Simulation summary

DFT-r2SCAN run on Nb6Cr [C2/m, monoclinic], +3% biaxial strain in the (010) plane finished: first-shell Nb bond distance (max.) = 3.518 Å, ε_⊥ (normal to the (010) plane) = -3.285 %
DFT-r2SCAN run on TaNb3W2Mo6 [Immm, orthorhombic], at 3 GPa finished: first-shell Nb bond distance (max.) = 2.785 Å, volume strain ε_V = -1.165 %